Simulation summary

rhombohedral SnSc2MgO6 in R3, rhombohedral, pressure: 8 GPa by r2SCAN meta-GGA => lowest optical phonon at the zone centre (negative if imaginary) 203.5 cm⁻¹, mean electronic relative permittivity 3.968, long-wavelength refractive index (mean over directions) 1.992, birefringence (extraordinary less ordinary index) -0.060
rutile tin dioxide in P4_2/mnm, tetragonal by MACE-MPA-0 (machine-learned potential) => lowest optical phonon at the zone centre (negative if imaginary) 112.3 cm⁻¹
ZrNb3N4 in I4/mmm by PET-MAD-S 1.6 (machine-learned potential) => lowest optical phonon at the zone centre (negative if imaginary) -234.9 cm⁻¹
monoclinic Zn3SnSe2STe in Cm, monoclinic by HSE06 hybrid DFT => lowest optical phonon at the zone centre (negative if imaginary) 62.64 cm⁻¹
orthorhombic PtPdCd2Ca in Cmcm, orthorhombic, in the CaMg2PdPt lattice by r2SCAN meta-GGA => lowest optical phonon at the zone centre (negative if imaginary) 17.30 cm⁻¹
tetragonal GaLuY2O in P4/mmm, tetragonal, pressure: 15 GPa by MACE-MPA-0 (machine-learned potential) => lowest optical phonon at the zone centre (negative if imaginary) 91.91 cm⁻¹
stannite ZnAg2SiSe4 in I-42m, tetragonal by r2SCAN meta-GGA => lowest optical phonon at the zone centre (negative if imaginary) 38.72 cm⁻¹
orthorhombic AlB2N3 in Imm2, orthorhombic, pressure: 6 GPa by r2SCAN meta-GGA => lowest optical phonon at the zone centre (negative if imaginary) 367.5 cm⁻¹, mean lattice thermal conductivity at 300 K 169.9 W/(m K), mean lattice thermal conductivity at 300 K with a single isotope of each element 181.4 W/(m K)
hexagonal cesium hydride in P6_3/mmc, hexagonal by r²SCAN+D4 => lowest optical phonon at the zone centre (negative if imaginary) 45.33 cm⁻¹, mean electronic relative permittivity 3.001, long-wavelength refractive index (mean over directions) 1.732, birefringence (extraordinary less ordinary index) 0.030; vs lab value: CsH (Fm-3m): refractive index = 1.28 (at 589 nm)
rhombohedral SnZnPb2Te4 in R-3m, rhombohedral by MACE-MPA-0 (machine-learned potential) => lowest optical phonon at the zone centre (negative if imaginary) -27.52 cm⁻¹
trigonal HfCu2As2 in P-3m1, trigonal by PET-OMat-S (machine-learned potential) => lowest optical phonon at the zone centre (negative if imaginary) 82.94 cm⁻¹
GeSbF5 in C2/c by r2SCAN meta-GGA => lowest optical phonon at the zone centre (negative if imaginary) -302.6 cm⁻¹, mean electronic relative permittivity 3.143, long-wavelength refractive index (mean over directions) 1.773